First-principles data

With HSE06 on r2SCAN geometries, we obtain for an O atom (neighbours Ga at 1.82 Å (which has 4 O), Zn at 1.95 Å (4 O), Ga at 1.96 Å (3 O); 3.04 Å from the defect) at an O vacancy (charge 0; the missing O was bonded to 1 In and 2 Ga; nearest metals Ga at 1.5 Å, In at 1.7 Å, Ga at 2.5 Å, Zn at 3.3 Å and In at 3.4 Å) in low-density amorphous structure of InGaZnO4 at 5.53 grams per cubic centimetre (remark: such values missed their lab check; a learned potential made the glass) a ¹⁷O quadrupole coupling constant (C_Q) of 4.94 MHz and an asymmetry parameter η of the electric field gradient tensor of 0.52.